DFT results

When a gain peak (mostly the symmetric B-H stretch of BH2 bonded to two Ge) in the infrared difference spectrum (after less before, reacting groups only, field normal to the surface, 20 cm-1 line width) of the step BH3(g) → BH2* + H* (at the two atoms of one dimer (bare Ge and bare Ge)) on clean Si(001)-2×1 (2.4 nm² cell) is calculated with r2SCAN+rVV10 (remark: the product may have lower forms), the harmonic wavenumber is 2514 cm-1.
We ran PBEsol at r2SCAN's lattice on a complex of Nb at the Hf position and the H interstitial in monoclinic hafnia (space group P2$_{1}$/c) (charge 0, C1 symmetry, local vibrational mode: the highest of 3, mainly a stretch of Nb-H) and found that its harmonic wavenumber is 1811 cm-1.